Simulation summary

orthorhombic In3AlAs3Sb (space group Pmm2), pressure: 1 GPa by mBJ -> calculated bandgap 0.61 eV